Formula; Symmetry; Theory; Result
Ag2I6Te; R-3; LDA (VWN); calculated band gap 1.43 eV
Hf3Nb2C3N2; I4/mmm; PBEsol; energy of formation -1.23 eV/atom